DFT results

- Cu3VSe4 [P-43m], neutral Cu vacancy, 32-atom cell, from the pure elements: PET-OMat-S (machine-learned potential) defect formation energy 0.66 eV
- rhombohedral chromic bromide, 2D form, thickness of 2 layers: SCAN valence band maximum below the vacuum level 7.04 eV
- In2Al4P3As3 [Cm]: DFT (r2SCAN) length of lattice vector a 13.37 angstrom, b-axis lattice constant 4.042 angstrom, c-axis lattice parameter 11.45 angstrom, conventional unit-cell parameter β 115.3 °
- matlockite (PbFCl) [P4/nmm], (100) surface, 4.1 Å film: RPBE γ_surf 0.14 J m-2
- rock-salt zinc monoxide(110) surface [Fm-3m, no. 225], 10.7-Å-thick slab: BLYP+D3 E_vac − E_F 4.69 eV; vs expt.: ZnO (P63mc): work function = 4.3 eV (approximate, electron transport layer)
- zirconium digermanide(001) surface [Cmcm, no. 63], 9.4-Å-thick slab: DFT (PBEsol) (remark: doubtful) DOS near E_F (about ±0.2 eV) 0.359 states/eV per atom
- ZrTiSi4 [Amm2], (010) surface, 9.0 Å film: DFT-LDA (remark: doubtful: it includes the strain energy of another functional's geometry) γ_surf 2.24 J m-2
- ScInN2 [Pmm2], Pb substituting for In (site 1 of 3), 1 in 6: LAK (remark: doubtful: it includes the strain energy of another functional's geometry) substitutional energy 2.81 eV
- ordered InTe0.5Se0.5 [Cm, no. 8]: r²SCAN+D3(BJ) average layer-to-layer distance 8.718 angstrom
- GdFeO3-type barium zirconium trisulfide(100) surface, 7.1-Å-thick slab: PET-OMat-S (machine-learned potential) γ_surf 0.41 J m-2
- ordered Sn0.5Si0.5O2(100) surface [Pmn21, no. 31], 8.9-Å-thick slab: DFT (PBEsol) calculated E_g (direct) 0.522 eV
- AlTi3N4 [P3m1, no. 156], neutral aluminum monovacancy (VAl), cell size N_atoms = 32: DFT (PBEsol) mean outward displacement of first-shell atoms from the defect site 0.329 angstrom, max. displacement of host atoms 0.846 angstrom
- FeMnP2Te6, 2D form: DFT (PBEsol) (remark: doubtful) E_vac − E_F 4.62 eV
- ordered Ga0.5Al0.5P [Pmn21, no. 31]: DFT (PBE) length of lattice vector a 3.897 angstrom, b-axis lattice constant 7.793 angstrom, c-axis lattice parameter 5.502 angstrom
- In5Sb4Bi [Imm2]: SevenNet-0 (machine-learned potential) incompressibility 36 GPa
- GaInAl2P3As [Cm, no. 8], aluminum-site magnesium (MgAl) (next to 2 As and 2 P), 1-in-12 replacement: DFT-LDA calculated widest DOS gap near the Fermi level E_F 0.959 eV, calculated highest occupied to lowest unoccupied eigenvalue gap 0.000 eV